| Compound | System | Functional | Remark | ΔQ in the one-dimensional configuration coordinate diagram (+1/0) [amu^½ Å] | Largest single-atom relaxation between charge states +1 and 0 [Å] |
|---|---|---|---|---|---|
| monoclinic hafnium oxide | As_Hf, total magnetization (μB): 0 for q = +1, 1 for q = 0 | DD-r²SCAN | one charge is never the lowest (negative U) | 5.19 | 0.54 |